Formula & Case & Functional & Remark & ¹¹⁵In Fermi contact hyperfine coupling [MHz] & Weakest principal hyperfine coupling to the indium-115 nucleus [MHz] & ¹¹⁵In hyperfine interaction along the principal axis of second-strongest coupling [MHz] & Largest-magnitude eigenvalue of the In-115 hyperfine matrix [MHz] \\
\hline
amorphous InGaZnO₄ cooled from the melt at 270 K/ps & In atom (neighbours O at 2.02, 2.06, 2.09 and 2.10 Å; nearest metal In at 3.08 Å; 2.66 Å from the defect) at an O vacancy (charge +1; the missing O was bonded to 1 In and 2 Zn; nearest metals Zn at 1.9 Å, Zn at 2.0 Å, In at 2.7 Å, Ga at 3.6 Å and Zn at 3.6 Å) & r2SCAN & not checked against measurements; a learned potential made the glass; this method's Ga and In couplings were 30 to 70% too small in two measured radicals; the isotropic part lacks core polarization; this form is never the stable one in HSE06 & 48.2 & 45.2 & 46.3 & 53.1 \\